DFT results

Crystal  Method  Remark  Rate per path of hopping in the easiest direction (25 °C) [s⁻¹]  Rate per path of hopping in the easiest direction (100 °C) [s⁻¹]  Rate per path of hopping in the easiest direction (250 °C) [s⁻¹]  Rate per path of hopping in the easiest direction (400 °C) [s⁻¹]
single Cu atom adsorbed on a two-monolayer pseudomorphic Cu film on Pt(111)  transition-state theory on PBEsol  not checked against measurements; a lower route may have been missed; it's partly embedded in the top layer; the added element's arrangement is assumed  4.5e+09  1.8e+10  8.9e+10  2.2e+11
isolated Ir adatom on Au(111) under 3% biaxial tensile strain  transition-state theory on r²SCAN+rVV10  not checked against measurements; the adatom is metastable, as it's lower once it enters or rearranges the surface; functionals disagree on its spin  2.3e+09  9.8e+09  5e+10  1.3e+11